Relaxed structures from a DFT study of Si at the Σ9 (114)[1-10] symmetric tilt grain boundary in fcc Cu

They can include metastable forms and reference structures, such as a clean host or a free molecule. Learned potentials proposed many of the starting structures, and made any amorphous part.

A periodic cell (215 Cu and 1 Si atoms), relaxed in r2SCAN with the first 32 atoms held:
216
Lattice="10.1135 0 0 5.0567 10.727 0 0 0 22.9923" pbc="T T T"
Cu 5.689 7.987 0.037
Cu 8.217 7.987 0.037
Cu 10.745 7.987 0.037
Cu 13.273 7.987 0.037
Cu 3.16 4.641 0.603
Cu 5.689 4.641 0.603
Cu 8.217 4.641 0.603
Cu 10.745 4.641 0.603
Cu 0.632 0.581 1.017
Cu 3.16 0.581 1.017
Cu 5.689 0.581 1.017
Cu 8.217 0.581 1.017
Cu 4.425 6.601 1.585
Cu 6.953 6.601 1.585
Cu 9.481 6.601 1.585
Cu 12.009 6.601 1.585
Cu 0.632 1.237 21.408
Cu 3.16 1.237 21.408
Cu 5.689 1.237 21.408
Cu 8.217 1.237 21.408
Cu 4.425 5.945 21.976
Cu 6.953 5.945 21.976
Cu 9.481 5.945 21.976
Cu 12.009 5.945 21.976
Cu 6.953 10.004 22.389
Cu 9.481 10.004 22.389
Cu 12.009 10.004 22.389
Cu 14.538 10.004 22.389
Cu 1.896 2.623 22.955
Cu 4.425 2.623 22.955
Cu 6.953 2.623 22.955
Cu 9.481 2.623 22.955
Cu 4.425 9.212 2.014
Cu 6.953 9.211 2.014
Cu 9.482 9.21 2.014
Cu 12.011 9.211 2.015
Cu 3.162 2.746 2.144
Cu 5.69 2.746 2.145
Cu 8.219 2.746 2.144
Cu 10.747 2.746 2.144
Cu 3.163 5.034 3.027
Cu 5.69 5.035 3.027
Cu 8.219 5.035 3.027
Cu 10.748 5.033 3.028
Cu 1.897 0.834 3.161
Cu 4.425 0.835 3.161
Cu 6.956 0.836 3.161
Cu 9.484 0.834 3.161
Cu 5.69 7.468 3.576
Cu 8.216 7.47 3.576
Cu 10.746 7.467 3.578
Cu 13.276 7.47 3.576
Cu 1.9 3.257 4.22
Cu 4.427 3.26 4.222
Cu 6.955 3.261 4.222
Cu 9.482 3.258 4.22
Cu 5.692 9.759 4.309
Cu 8.219 9.762 4.308
Cu 10.749 9.761 4.303
Cu 13.279 9.762 4.308
Cu 4.43 5.737 5.043
Cu 6.956 5.737 5.044
Cu 9.482 5.739 5.041
Cu 12.018 5.739 5.042
Cu 5.692 1.41 5.247
Cu 3.16 1.41 5.255
Cu 8.224 1.41 5.255
Cu 10.749 1.408 5.252
Cu 9.486 8.047 5.748
Cu 12.016 8.046 5.748
Cu 4.43 8.046 5.751
Cu 6.96 8.045 5.752
Cu 3.166 3.954 6.242
Cu 5.694 3.959 6.242
Cu 8.222 3.956 6.243
Cu 10.751 3.966 6.22
Cu 9.489 10.357 6.449
Cu 12.013 10.357 6.448
Cu 6.958 10.357 6.457
Cu 14.544 10.358 6.457
Cu 3.163 6.321 7.194
Cu 5.695 6.338 7.193
Cu 8.228 6.322 7.194
Cu 10.752 6.328 7.189
Cu 1.901 2.111 7.286
Cu 4.432 2.103 7.272
Cu 6.957 2.102 7.272
Cu 9.491 2.111 7.284
Cu 5.699 8.639 7.923
Cu 8.226 8.616 7.921
Cu 10.755 8.623 7.915
Cu 13.284 8.617 7.919
Cu 4.434 4.522 8.332
Cu 6.955 4.524 8.332
Cu 9.491 4.512 8.341
Cu 12.014 4.51 8.34
Cu 3.184 0.313 8.469
Cu 5.696 0.326 8.473
Cu 8.209 0.315 8.468
Cu 0.64 0.355 8.481
Cu 3.166 2.607 9.356
Cu 5.694 2.611 9.355
Cu 8.222 2.61 9.354
Si 10.751 2.627 9.35
Cu 4.433 6.875 9.48
Cu 6.961 6.878 9.48
Cu 9.491 6.873 9.48
Cu 12.017 6.872 9.48
Cu 6.962 9.487 9.915
Cu 9.493 9.475 9.914
Cu 12.016 9.476 9.914
Cu 14.546 9.487 9.915
Cu 3.184 4.787 10.48
Cu 5.697 4.78 10.478
Cu 8.208 4.79 10.479
Cu 10.752 4.762 10.473
Cu 0.637 0.742 10.885
Cu 3.185 0.705 10.901
Cu 5.695 0.714 10.897
Cu 8.205 0.707 10.901
Cu 1.905 2.739 11.519
Cu 4.434 2.732 11.537
Cu 6.957 2.733 11.536
Cu 9.485 2.742 11.515
Cu 5.697 8.098 11.46
Cu 8.225 8.092 11.46
Cu 10.753 8.088 11.461
Cu 13.282 8.092 11.46
Cu 4.436 6.082 12.104
Cu 6.957 6.082 12.104
Cu 9.492 6.071 12.095
Cu 12.014 6.07 12.096
Cu 6.953 10.145 12.508
Cu 9.49 10.129 12.517
Cu 12.01 10.127 12.517
Cu 14.547 10.143 12.508
Cu 3.165 4.118 13.077
Cu 5.695 4.12 13.082
Cu 8.225 4.117 13.077
Cu 10.752 4.115 13.089
Cu 3.163 1.511 13.503
Cu 5.695 1.506 13.512
Cu 8.227 1.51 13.501
Cu 10.752 1.511 13.512
Cu 4.433 7.977 13.642
Cu 6.963 7.978 13.642
Cu 9.49 7.968 13.642
Cu 12.019 7.967 13.642
Cu 4.43 5.687 14.523
Cu 6.961 5.686 14.523
Cu 9.486 5.684 14.524
Cu 12.017 5.685 14.525
Cu 5.695 9.888 14.654
Cu 8.223 9.888 14.654
Cu 10.751 9.883 14.659
Cu 13.28 9.887 14.653
Cu 1.904 3.253 15.075
Cu 4.431 3.254 15.071
Cu 6.96 3.253 15.072
Cu 9.486 3.252 15.074
Cu 5.695 7.46 15.72
Cu 8.223 7.462 15.722
Cu 10.751 7.46 15.721
Cu 13.281 7.46 15.722
Cu 1.9 0.96 15.803
Cu 4.428 0.961 15.801
Cu 6.959 0.96 15.801
Cu 9.486 0.96 15.803
Cu 3.166 4.987 16.541
Cu 5.694 4.988 16.539
Cu 8.222 4.987 16.541
Cu 10.75 4.987 16.539
Cu 4.428 9.315 16.743
Cu 6.956 9.316 16.743
Cu 9.485 9.315 16.745
Cu 12.013 9.314 16.745
Cu 3.164 2.677 17.245
Cu 5.692 2.678 17.242
Cu 8.22 2.676 17.245
Cu 10.748 2.678 17.244
Cu 4.427 6.766 17.744
Cu 6.955 6.767 17.744
Cu 9.484 6.767 17.744
Cu 12.012 6.767 17.744
Cu 0.633 0.368 17.949
Cu 3.161 0.366 17.948
Cu 5.69 0.367 17.947
Cu 8.219 0.366 17.948
Cu 4.427 4.394 18.686
Cu 6.955 4.394 18.686
Cu 9.483 4.395 18.686
Cu 12.012 4.395 18.686
Cu 5.689 8.622 18.766
Cu 8.218 8.621 18.768
Cu 10.747 8.621 18.769
Cu 13.275 8.62 18.768
Cu 1.896 2.102 19.415
Cu 4.425 2.101 19.415
Cu 6.953 2.101 19.415
Cu 9.482 2.101 19.415
Cu 3.161 6.195 19.833
Cu 5.689 6.195 19.833
Cu 8.217 6.195 19.833
Cu 10.746 6.196 19.834
Cu 6.953 10.396 19.965
Cu 9.482 10.396 19.965
Cu 12.01 10.396 19.965
Cu 14.538 10.396 19.966
Cu 4.425 8.108 20.847
Cu 6.952 8.109 20.846
Cu 9.481 8.108 20.847
Cu 12.01 8.108 20.847
Cu 3.161 3.847 20.978
Cu 5.689 3.847 20.979
Cu 8.218 3.847 20.979
Cu 10.746 3.847 20.978

A periodic cell (215 Cu and 1 Si atoms), relaxed in r2SCAN with the first 32 atoms held:
216
Lattice="10.1135 0 0 5.0567 10.727 0 0 0 22.9923" pbc="T T T"
Cu 5.689 7.987 0.037
Cu 8.217 7.987 0.037
Cu 10.745 7.987 0.037
Cu 13.273 7.987 0.037
Cu 3.16 4.641 0.603
Cu 5.689 4.641 0.603
Cu 8.217 4.641 0.603
Cu 10.745 4.641 0.603
Cu 0.632 0.581 1.017
Cu 3.16 0.581 1.017
Cu 5.689 0.581 1.017
Cu 8.217 0.581 1.017
Cu 4.425 6.601 1.585
Cu 6.953 6.601 1.585
Cu 9.481 6.601 1.585
Cu 12.009 6.601 1.585
Cu 0.632 1.237 21.408
Cu 3.16 1.237 21.408
Cu 5.689 1.237 21.408
Cu 8.217 1.237 21.408
Cu 4.425 5.945 21.976
Cu 6.953 5.945 21.976
Cu 9.481 5.945 21.976
Cu 12.009 5.945 21.976
Cu 6.953 10.004 22.389
Cu 9.481 10.004 22.389
Cu 12.009 10.004 22.389
Cu 14.538 10.004 22.389
Cu 1.896 2.623 22.955
Cu 4.425 2.623 22.955
Cu 6.953 2.623 22.955
Cu 9.481 2.623 22.955
Cu 4.426 9.21 2.013
Cu 6.954 9.21 2.013
Cu 9.483 9.209 2.014
Cu 12.011 9.21 2.014
Cu 3.162 2.746 2.147
Cu 5.69 2.747 2.149
Cu 8.219 2.746 2.147
Cu 10.747 2.747 2.146
Cu 3.162 5.034 3.026
Cu 5.69 5.033 3.027
Cu 8.218 5.034 3.026
Cu 10.747 5.033 3.026
Cu 1.896 0.835 3.159
Cu 4.425 0.834 3.159
Cu 6.955 0.834 3.159
Cu 9.483 0.835 3.159
Cu 5.689 7.467 3.576
Cu 8.217 7.466 3.576
Cu 10.746 7.465 3.577
Cu 13.276 7.466 3.577
Cu 1.897 3.261 4.228
Cu 4.424 3.263 4.229
Cu 6.958 3.263 4.229
Cu 9.484 3.261 4.228
Cu 5.692 9.759 4.306
Cu 8.219 9.761 4.303
Cu 10.749 9.76 4.304
Cu 13.279 9.76 4.303
Cu 4.429 5.733 5.044
Cu 6.957 5.733 5.044
Cu 9.484 5.731 5.042
Cu 12.015 5.731 5.042
Cu 3.162 1.407 5.249
Cu 5.692 1.406 5.243
Cu 8.222 1.405 5.249
Cu 10.749 1.406 5.249
Cu 4.43 8.043 5.747
Cu 6.957 8.044 5.747
Cu 9.484 8.046 5.742
Cu 12.017 8.046 5.742
Cu 5.694 3.956 6.25
Cu 3.161 3.957 6.26
Cu 8.227 3.958 6.259
Cu 10.751 3.956 6.255
Cu 12.014 10.353 6.45
Cu 6.957 10.353 6.452
Cu 9.486 10.354 6.45
Cu 14.545 10.353 6.452
Cu 3.167 6.326 7.189
Cu 5.696 6.331 7.189
Cu 8.223 6.327 7.189
Cu 10.752 6.337 7.169
Cu 1.901 2.101 7.277
Cu 4.433 2.099 7.266
Cu 6.957 2.099 7.266
Cu 9.489 2.102 7.276
Cu 5.698 8.623 7.919
Cu 8.225 8.616 7.919
Cu 10.754 8.618 7.918
Cu 13.283 8.616 7.917
Cu 4.433 4.527 8.34
Cu 6.958 4.528 8.339
Cu 9.495 4.541 8.356
Cu 12.011 4.54 8.358
Cu 0.638 0.335 8.474
Cu 3.165 0.32 8.465
Cu 5.695 0.328 8.467
Cu 8.224 0.321 8.463
Cu 3.185 2.597 9.345
Cu 8.204 2.599 9.344
Cu 5.694 2.613 9.351
Cu 10.751 2.631 9.366
Cu 4.434 6.872 9.488
Cu 6.961 6.874 9.488
Cu 9.49 6.883 9.492
Cu 12.018 6.881 9.492
Cu 6.959 9.483 9.91
Cu 9.487 9.482 9.906
Cu 12.02 9.481 9.905
Cu 14.547 9.482 9.909
Cu 3.164 4.761 10.483
Cu 5.698 4.771 10.487
Cu 8.231 4.761 10.482
Si 10.755 4.758 10.485
Cu 0.64 0.711 10.895
Cu 3.166 0.709 10.891
Cu 5.696 0.706 10.888
Cu 8.226 0.71 10.889
Cu 1.909 2.728 11.534
Cu 4.435 2.719 11.539
Cu 6.957 2.72 11.539
Cu 9.482 2.728 11.534
Cu 5.697 8.107 11.466
Cu 8.222 8.111 11.468
Cu 10.753 8.143 11.478
Cu 13.285 8.112 11.469
Cu 4.43 6.086 12.096
Cu 6.965 6.086 12.096
Cu 9.506 6.077 12.06
Cu 12.003 6.078 12.061
Cu 6.958 10.147 12.52
Cu 14.544 10.148 12.52
Cu 9.485 10.155 12.524
Cu 12.018 10.156 12.524
Cu 3.177 4.119 13.086
Cu 5.694 4.123 13.078
Cu 8.212 4.119 13.085
Cu 10.752 4.116 13.077
Cu 3.164 1.516 13.513
Cu 5.694 1.513 13.519
Cu 8.225 1.516 13.513
Cu 10.752 1.511 13.514
Cu 4.433 7.977 13.645
Cu 6.959 7.976 13.644
Cu 9.487 7.969 13.634
Cu 12.019 7.97 13.635
Cu 4.432 5.691 14.522
Cu 6.957 5.69 14.522
Cu 9.487 5.691 14.508
Cu 12.017 5.692 14.509
Cu 5.695 9.89 14.659
Cu 8.224 9.887 14.659
Cu 10.751 9.883 14.659
Cu 13.279 9.887 14.659
Cu 1.902 3.259 15.069
Cu 4.435 3.258 15.079
Cu 6.956 3.256 15.078
Cu 9.489 3.258 15.068
Cu 5.695 7.464 15.723
Cu 8.224 7.464 15.719
Cu 10.751 7.463 15.717
Cu 13.278 7.464 15.72
Cu 1.901 0.964 15.805
Cu 4.429 0.963 15.803
Cu 6.958 0.962 15.803
Cu 9.486 0.963 15.804
Cu 3.163 4.992 16.535
Cu 5.694 4.991 16.541
Cu 8.224 4.992 16.534
Cu 10.75 4.993 16.531
Cu 4.427 9.317 16.747
Cu 6.956 9.318 16.747
Cu 9.485 9.316 16.747
Cu 12.013 9.315 16.746
Cu 3.163 2.682 17.243
Cu 5.693 2.679 17.248
Cu 8.223 2.681 17.242
Cu 10.75 2.682 17.242
Cu 4.426 6.769 17.744
Cu 6.957 6.769 17.744
Cu 9.484 6.769 17.742
Cu 12.011 6.769 17.742
Cu 0.634 0.371 17.95
Cu 3.163 0.37 17.949
Cu 5.691 0.368 17.948
Cu 8.219 0.37 17.949
Cu 4.426 4.396 18.685
Cu 6.956 4.396 18.684
Cu 9.485 4.398 18.682
Cu 12.011 4.398 18.682
Cu 5.688 8.623 18.768
Cu 8.217 8.622 18.769
Cu 10.745 8.622 18.77
Cu 13.273 8.621 18.769
Cu 1.896 2.105 19.415
Cu 4.425 2.102 19.415
Cu 6.955 2.103 19.415
Cu 9.482 2.105 19.415
Cu 3.16 6.196 19.833
Cu 5.689 6.196 19.833
Cu 8.218 6.196 19.833
Cu 10.745 6.197 19.833
Cu 6.953 10.397 19.965
Cu 9.481 10.397 19.966
Cu 12.009 10.397 19.965
Cu 14.537 10.397 19.965
Cu 4.423 8.108 20.847
Cu 6.951 8.109 20.846
Cu 9.479 8.109 20.848
Cu 12.009 8.109 20.848
Cu 3.161 3.848 20.979
Cu 5.69 3.848 20.978
Cu 8.219 3.848 20.978
Cu 10.747 3.848 20.978

A periodic cell (215 Cu and 1 Si atoms), relaxed in r2SCAN with the first 32 atoms held:
216
Lattice="10.1135 0 0 5.0567 10.727 0 0 0 22.9923" pbc="T T T"
Cu 5.689 7.987 0.037
Cu 8.217 7.987 0.037
Cu 10.745 7.987 0.037
Cu 13.273 7.987 0.037
Cu 3.16 4.641 0.603
Cu 5.689 4.641 0.603
Cu 8.217 4.641 0.603
Cu 10.745 4.641 0.603
Cu 0.632 0.581 1.017
Cu 3.16 0.581 1.017
Cu 5.689 0.581 1.017
Cu 8.217 0.581 1.017
Cu 4.425 6.601 1.585
Cu 6.953 6.601 1.585
Cu 9.481 6.601 1.585
Cu 12.009 6.601 1.585
Cu 0.632 1.237 21.408
Cu 3.16 1.237 21.408
Cu 5.689 1.237 21.408
Cu 8.217 1.237 21.408
Cu 4.425 5.945 21.976
Cu 6.953 5.945 21.976
Cu 9.481 5.945 21.976
Cu 12.009 5.945 21.976
Cu 6.953 10.004 22.389
Cu 9.481 10.004 22.389
Cu 12.009 10.004 22.389
Cu 14.538 10.004 22.389
Cu 1.896 2.623 22.955
Cu 4.425 2.623 22.955
Cu 6.953 2.623 22.955
Cu 9.481 2.623 22.955
Cu 4.426 9.21 2.015
Cu 6.954 9.211 2.014
Cu 9.482 9.212 2.014
Cu 12.011 9.211 2.014
Cu 3.16 2.746 2.144
Cu 5.689 2.746 2.145
Cu 8.22 2.747 2.145
Cu 10.747 2.746 2.144
Cu 3.159 5.034 3.028
Cu 5.688 5.035 3.028
Cu 8.219 5.035 3.028
Cu 10.747 5.034 3.029
Cu 1.897 0.833 3.16
Cu 4.424 0.836 3.159
Cu 6.954 0.835 3.159
Cu 9.483 0.836 3.159
Cu 5.69 7.469 3.578
Cu 8.218 7.469 3.578
Cu 10.746 7.468 3.575
Cu 13.276 7.468 3.575
Cu 1.897 3.256 4.223
Cu 4.424 3.259 4.223
Cu 6.954 3.259 4.219
Cu 9.484 3.258 4.223
Cu 5.691 9.761 4.309
Cu 8.22 9.762 4.31
Cu 10.747 9.763 4.306
Cu 13.278 9.762 4.306
Cu 4.426 5.736 5.045
Cu 6.957 5.738 5.042
Cu 9.486 5.736 5.045
Cu 12.013 5.734 5.047
Cu 5.692 1.406 5.249
Cu 8.218 1.405 5.25
Cu 3.164 1.406 5.251
Cu 10.748 1.405 5.251
Cu 6.958 8.049 5.748
Cu 12.014 8.051 5.736
Cu 4.429 8.047 5.751
Cu 9.486 8.047 5.751
Cu 3.164 3.956 6.247
Cu 5.695 3.955 6.239
Cu 8.22 3.954 6.239
Cu 10.75 3.956 6.247
Cu 6.956 10.357 6.458
Cu 9.486 10.354 6.46
Cu 12.012 10.353 6.461
Cu 14.54 10.353 6.459
Cu 3.17 6.332 7.189
Cu 5.696 6.333 7.187
Cu 8.222 6.333 7.187
Cu 10.749 6.333 7.188
Cu 1.901 2.105 7.274
Cu 4.432 2.099 7.272
Cu 6.958 2.105 7.272
Cu 9.485 2.1 7.271
Cu 5.696 8.624 7.926
Cu 8.222 8.624 7.926
Cu 10.749 8.623 7.932
Cu 13.281 8.622 7.931
Cu 4.445 4.514 8.323
Cu 6.959 4.531 8.329
Cu 9.474 4.516 8.323
Cu 12.017 4.536 8.335
Cu 0.637 0.332 8.475
Cu 3.162 0.332 8.476
Cu 5.694 0.33 8.476
Cu 8.22 0.33 8.476
Cu 3.166 2.621 9.348
Cu 10.747 2.623 9.348
Cu 5.696 2.616 9.351
Cu 8.218 2.618 9.351
Cu 4.401 6.878 9.474
Cu 6.959 6.879 9.479
Cu 9.517 6.879 9.475
Si 12.018 6.888 9.484
Cu 6.959 9.494 9.922
Cu 9.475 9.507 9.927
Cu 12.015 9.492 9.926
Cu 14.556 9.505 9.927
Cu 3.172 4.803 10.465
Cu 5.699 4.785 10.472
Cu 8.224 4.787 10.472
Cu 10.752 4.806 10.465
Cu 0.642 0.737 10.904
Cu 3.162 0.736 10.905
Cu 5.693 0.728 10.901
Cu 8.224 0.728 10.901
Cu 10.748 8.074 11.445
Cu 13.284 8.078 11.447
Cu 6.958 2.744 11.532
Cu 1.901 2.766 11.521
Cu 4.429 2.753 11.525
Cu 9.487 2.754 11.526
Cu 5.698 8.089 11.458
Cu 8.221 8.088 11.457
Cu 4.446 6.069 12.114
Cu 6.96 6.072 12.104
Cu 9.475 6.068 12.115
Cu 12.019 6.07 12.113
Cu 6.958 10.135 12.508
Cu 9.487 10.129 12.504
Cu 12.014 10.13 12.505
Cu 14.541 10.13 12.504
Cu 3.167 4.119 13.088
Cu 5.695 4.114 13.09
Cu 8.219 4.114 13.09
Cu 10.749 4.12 13.089
Cu 3.167 1.51 13.502
Cu 5.694 1.509 13.506
Cu 8.223 1.508 13.506
Cu 10.751 1.51 13.503
Cu 4.428 7.972 13.639
Cu 6.96 7.974 13.642
Cu 9.492 7.972 13.639
Cu 12.016 7.975 13.642
Cu 4.429 5.687 14.531
Cu 6.958 5.687 14.526
Cu 9.486 5.685 14.531
Cu 12.015 5.688 14.529
Cu 5.693 9.889 14.649
Cu 8.224 9.888 14.65
Cu 10.75 9.889 14.651
Cu 13.279 9.889 14.651
Cu 1.902 3.252 15.076
Cu 4.431 3.253 15.078
Cu 6.959 3.253 15.081
Cu 9.487 3.252 15.077
Cu 5.693 7.464 15.719
Cu 8.223 7.463 15.72
Cu 10.75 7.463 15.722
Cu 13.278 7.464 15.722
Cu 1.9 0.96 15.801
Cu 4.428 0.961 15.803
Cu 6.957 0.96 15.802
Cu 9.486 0.96 15.802
Cu 3.164 4.988 16.543
Cu 5.694 4.988 16.544
Cu 8.22 4.988 16.544
Cu 10.75 4.988 16.543
Cu 4.427 9.317 16.742
Cu 6.955 9.317 16.741
Cu 9.483 9.318 16.743
Cu 12.011 9.317 16.742
Cu 3.163 2.678 17.246
Cu 5.693 2.678 17.247
Cu 8.221 2.677 17.247
Cu 10.749 2.677 17.246
Cu 4.426 6.768 17.745
Cu 6.955 6.77 17.743
Cu 9.483 6.768 17.745
Cu 12.011 6.768 17.745
Cu 0.632 0.367 17.948
Cu 3.16 0.368 17.948
Cu 5.689 0.368 17.949
Cu 8.217 0.367 17.948
Cu 4.426 4.395 18.687
Cu 6.955 4.395 18.689
Cu 9.483 4.395 18.687
Cu 12.011 4.396 18.688
Cu 5.687 8.623 18.767
Cu 8.216 8.623 18.767
Cu 10.744 8.622 18.767
Cu 13.272 8.623 18.767
Cu 1.897 2.102 19.416
Cu 4.425 2.101 19.416
Cu 6.954 2.101 19.416
Cu 9.482 2.102 19.417
Cu 3.16 6.196 19.833
Cu 5.689 6.197 19.833
Cu 8.217 6.197 19.833
Cu 10.745 6.196 19.834
Cu 6.95 10.396 19.965
Cu 9.479 10.397 19.965
Cu 12.007 10.396 19.966
Cu 14.535 10.396 19.965
Cu 4.423 8.109 20.846
Cu 6.95 8.109 20.846
Cu 9.479 8.109 20.846
Cu 12.008 8.109 20.846
Cu 3.163 3.847 20.979
Cu 5.691 3.847 20.98
Cu 8.22 3.848 20.98
Cu 10.748 3.847 20.98

A periodic cell (216 Cu and 1 Si atoms), relaxed in r2SCAN with the first 32 atoms held:
217
Lattice="10.1135 0 0 5.0567 10.727 0 0 0 22.9923" pbc="T T T"
Cu 5.689 7.987 0.037
Cu 8.217 7.987 0.037
Cu 10.745 7.987 0.037
Cu 13.273 7.987 0.037
Cu 3.16 4.641 0.603
Cu 5.689 4.641 0.603
Cu 8.217 4.641 0.603
Cu 10.745 4.641 0.603
Cu 0.632 0.581 1.017
Cu 3.16 0.581 1.017
Cu 5.689 0.581 1.017
Cu 8.217 0.581 1.017
Cu 4.425 6.601 1.585
Cu 6.953 6.601 1.585
Cu 9.481 6.601 1.585
Cu 12.009 6.601 1.585
Cu 0.632 1.237 21.408
Cu 3.16 1.237 21.408
Cu 5.689 1.237 21.408
Cu 8.217 1.237 21.408
Cu 4.425 5.945 21.976
Cu 6.953 5.945 21.976
Cu 9.481 5.945 21.976
Cu 12.009 5.945 21.976
Cu 6.953 10.004 22.389
Cu 9.481 10.004 22.389
Cu 12.009 10.004 22.389
Cu 14.538 10.004 22.389
Cu 1.896 2.623 22.955
Cu 4.425 2.623 22.955
Cu 6.953 2.623 22.955
Cu 9.481 2.623 22.955
Cu 4.423 9.208 2.003
Cu 6.954 9.208 2.003
Cu 9.482 9.206 2.005
Cu 12.01 9.206 2.005
Cu 3.166 2.733 2.132
Cu 5.689 2.732 2.134
Cu 8.211 2.734 2.132
Cu 10.746 2.73 2.129
Cu 3.165 5.011 3.001
Cu 5.688 5.011 2.995
Cu 8.211 5.01 3.002
Cu 10.745 5.006 2.999
Cu 1.899 0.826 3.158
Cu 4.427 0.824 3.162
Cu 6.951 0.824 3.162
Cu 9.478 0.826 3.158
Cu 5.688 7.452 3.548
Cu 8.216 7.447 3.558
Cu 10.745 7.443 3.557
Cu 13.274 7.447 3.557
Cu 1.903 3.225 4.192
Cu 4.434 3.234 4.209
Cu 6.944 3.234 4.21
Cu 9.475 3.225 4.192
Cu 5.69 9.747 4.275
Cu 8.219 9.742 4.285
Cu 10.747 9.738 4.286
Cu 13.275 9.741 4.285
Cu 4.442 5.689 4.996
Cu 6.939 5.69 4.995
Cu 9.48 5.674 4.992
Cu 12.015 5.674 4.992
Cu 10.747 1.39 5.247
Cu 3.168 1.387 5.257
Cu 5.691 1.387 5.265
Cu 8.214 1.387 5.257
Cu 4.44 8.012 5.691
Cu 6.942 8.013 5.691
Cu 9.479 7.994 5.696
Cu 12.017 7.993 5.697
Cu 3.172 3.892 6.22
Cu 8.212 3.892 6.219
Cu 10.749 3.871 6.204
Cu 5.692 3.928 6.261
Cu 6.95 10.325 6.42
Cu 9.485 10.309 6.425
Cu 12.012 10.308 6.424
Cu 14.547 10.324 6.418
Cu 3.21 6.244 7.059
Cu 8.176 6.246 7.057
Cu 10.751 6.211 7.08
Cu 5.693 6.29 7.168
Cu 1.905 2.049 7.292
Cu 9.484 2.049 7.291
Cu 4.433 2.075 7.3
Cu 6.955 2.075 7.298
Cu 10.75 8.524 7.815
Cu 8.186 8.564 7.826
Cu 13.316 8.562 7.825
Cu 5.694 8.585 7.865
Cu 9.478 4.4 8.296
Cu 12.025 4.399 8.297
Cu 3.176 0.264 8.437
Cu 5.695 0.267 8.437
Cu 8.213 0.262 8.434
Cu 4.426 4.503 8.37
Cu 6.964 4.503 8.369
Cu 0.637 0.283 8.455
Cu 9.292 6.685 9.139
Cu 12.212 6.684 9.146
Cu 3.177 2.552 9.393
Cu 5.694 2.56 9.401
Cu 8.21 2.552 9.393
Cu 10.75 2.575 9.399
Cu 4.481 6.855 9.514
Cu 6.909 6.856 9.513
Cu 9.494 9.332 9.807
Cu 12.009 9.329 9.804
Cu 6.963 9.414 9.855
Cu 14.54 9.413 9.855
Cu 3.175 4.713 10.532
Cu 5.697 4.713 10.54
Cu 8.219 4.715 10.53
Cu 10.754 4.803 10.486
Si 10.747 7.339 10.676
Cu 3.164 0.596 10.833
Cu 8.221 0.594 10.83
Cu 0.636 0.638 10.871
Cu 5.692 0.591 10.856
Cu 5.696 8.219 11.521
Cu 8.272 8.22 11.544
Cu 13.233 8.223 11.545
Cu 4.425 2.605 11.622
Cu 6.961 2.604 11.623
Cu 1.903 2.66 11.578
Cu 9.483 2.659 11.579
Cu 10.756 9.057 11.972
Cu 4.439 6.167 12.074
Cu 6.955 6.166 12.074
Cu 9.454 6.13 12.176
Cu 12.053 6.133 12.173
Cu 6.96 10.249 12.604
Cu 14.541 10.25 12.605
Cu 9.391 10.685 12.824
Cu 12.111 10.69 12.827
Cu 10.75 4.141 13.091
Cu 3.172 4.177 13.078
Cu 5.692 4.195 13.06
Cu 8.213 4.177 13.079
Cu 10.752 1.571 13.597
Cu 3.078 1.742 13.708
Cu 8.311 1.743 13.71
Cu 5.693 1.775 13.729
Cu 4.437 8.047 13.671
Cu 6.955 8.047 13.671
Cu 9.447 8.091 13.733
Cu 12.06 8.091 13.735
Cu 4.425 5.769 14.513
Cu 6.959 5.768 14.514
Cu 9.486 5.754 14.561
Cu 12.013 5.756 14.56
Cu 5.694 9.945 14.731
Cu 10.75 9.953 14.733
Cu 8.178 9.958 14.771
Cu 13.324 9.958 14.772
Cu 4.417 3.389 15.149
Cu 6.97 3.387 15.149
Cu 1.881 3.369 15.153
Cu 9.509 3.368 15.154
Cu 5.694 7.524 15.752
Cu 8.208 7.518 15.773
Cu 10.75 7.519 15.766
Cu 13.293 7.518 15.773
Cu 1.883 1.045 15.881
Cu 4.419 1.047 15.855
Cu 6.966 1.045 15.855
Cu 9.503 1.044 15.882
Cu 3.169 5.067 16.579
Cu 5.692 5.076 16.56
Cu 8.216 5.066 16.58
Cu 10.75 5.067 16.593
Cu 4.437 9.367 16.817
Cu 6.946 9.367 16.817
Cu 9.481 9.369 16.796
Cu 12.013 9.368 16.795
Cu 3.161 2.747 17.291
Cu 8.223 2.745 17.291
Cu 10.749 2.749 17.305
Cu 5.692 2.75 17.281
Cu 4.431 6.819 17.785
Cu 6.951 6.819 17.785
Cu 9.481 6.819 17.783
Cu 12.014 6.82 17.783
Cu 0.632 0.426 17.998
Cu 3.162 0.426 17.984
Cu 5.689 0.426 17.97
Cu 8.215 0.424 17.983
Cu 4.43 4.437 18.712
Cu 6.953 4.437 18.712
Cu 9.481 4.438 18.721
Cu 12.014 4.438 18.72
Cu 5.688 8.652 18.812
Cu 8.217 8.656 18.802
Cu 10.744 8.658 18.794
Cu 13.272 8.656 18.801
Cu 1.898 2.14 19.449
Cu 4.427 2.138 19.439
Cu 6.952 2.139 19.439
Cu 9.48 2.14 19.449
Cu 3.162 6.224 19.853
Cu 5.689 6.221 19.856
Cu 8.216 6.224 19.853
Cu 10.746 6.225 19.852
Cu 6.954 10.416 19.979
Cu 9.482 10.418 19.974
Cu 12.004 10.418 19.973
Cu 14.532 10.416 19.979
Cu 4.421 8.12 20.863
Cu 6.953 8.12 20.863
Cu 9.481 8.123 20.859
Cu 12.007 8.123 20.859
Cu 3.164 3.861 20.995
Cu 5.692 3.86 20.993
Cu 8.218 3.861 20.995
Cu 10.747 3.864 20.996
